According to DD-PBE0 on HSE06 geometries, the Sr-Sn pair (SrHf–SnHf) in m-hafnia (charge -1, spin 1/2, about C1 symmetry, nucleus: Hf with 7 O at 1.98 to 2.33 Å, 2.19 Å from the atom with the most spin) (remark: this charge is never the stable one; the isotropic part lacks core polarization) has an isotropic ¹⁷⁷Hf hyperfine coupling a of -22.0 MHz and an axial ¹⁷⁷Hf hyperfine coupling b (A∥ = a + 2b) of -0.81 MHz.